DFT results

crystal, space group, functional, result, expt.
BCT-zinc monoxide, -, r2SCAN+rVV10, shear modulus of elasticity 32 GPa; modulus of elasticity in tension 89 GPa, "ZnO (P63mc): shear modulus = 45.5 GPa (298 K, isotropic average from single-crystal elastic constants), Young's modulus = 125 GPa (polycrystal, 298 K)"
TiIn2Sn, Pmma, r²SCAN, density 7.32 g/cm³; energy relative to competing phases 91 meV atom⁻¹; cohesive energy Ec 3.31 eV atom⁻¹; N(EF) 0.52 per eV per atom, -